Within PBE0, the rubidium thallium indium oxide Rb2TlInO4 [P2/m, monoclinic] is found to have a theoretical width of the largest electronic gap close to EF of 3.131 eV and a theoretical energy gap between occupied and unoccupied states of 3.131 eV.
As at the Se position (next to 2 Cd and 2 Zn) in Cd3Zn5S5Se3 [Cm, monoclinic] (on 1 of 6 sublattice sites) was studied in r²SCAN, where its theoretical width of the largest electronic gap close to EF equals 1.201 eV and its theoretical energy gap between occupied and unoccupied states equals 0.000 eV.
In4GaP4As [I-4m2, tetragonal] was studied in HSE, where its theoretical width of the largest electronic gap close to EF equals 1.224 eV and its theoretical energy gap between occupied and unoccupied states equals 1.224 eV.
Within HISS, Sb at the S position (5-fold site) in CsPS3 [Immm, orthorhombic] (on 1 of 18 sublattice sites) is found to have a theoretical width of the largest electronic gap close to EF of 1.315 eV, a theoretical energy gap between occupied and unoccupied states of 1.315 eV, a total spin magnetic moment of the cell of 1 Bohr magnetons and a largest local spin magnetic moment μ_spin of 0.300 Bohr magnetons.